Calculated properties

wurtzite GaN (P6_3mc), Ir_Ga defect, charge 0, spin 1, about Cs symmetry, nucleus: Ga with 4 N at 1.93 to 1.95 Å, 3.15 Å from the atom with the most spin, mean of 2 alike by HSE06 hybrid DFT (remark: the isotropic part lacks core polarization) → Fermi contact term for ⁶⁹Ga 7.75 MHz, dipolar hyperfine coupling T(⁶⁹Ga) (A∥ = A_iso + 2T) -1.09 MHz